dimerized Si0.5Ge0.5(100) (2×1) with one H adsorbed on every dimer atom, recoil ejection of GeH from the surface, kick 50° from the outward normal at a random open azimuth to the group GeH as a whole, which has 2 Ge-Ge and 1 Ge-Si bonds to the surface and whose Ge lies 1.45 Å below the highest atom, 1.22 nm² cell at 0 K, one trajectory after a recoil of 9.039 eV / r2SCAN molecular dynamics / kinetic energy of the GeH along the normal (at 205.89 fs) 0.33 eV / kinetic energy of the GeH along the normal (at 269.44 fs) 0.19 eV / kinetic energy of the GeH along the normal (at 344.25 fs) 0.16 eV
Ge(100)-(2×1) with one OH–H pair on every dimer, OH all on the same side of the row, recoil ejection of GeH from the surface, GeH group with 3 Ge–Ge bonds to the solid and its Ge at 2.12 Å below the outermost atom, launched as a whole with 8.223 eV along the outward normal, 1.28 nm² surface cell, T = 0 K, single trajectory / r2SCAN molecular dynamics / kinetic energy of the GeH along the normal (at 124.71 fs) 1.19 eV / kinetic energy of the GeH along the normal (at 154.81 fs) 0.97 eV / kinetic energy of the GeH along the normal (at 187.88 fs) 0.83 eV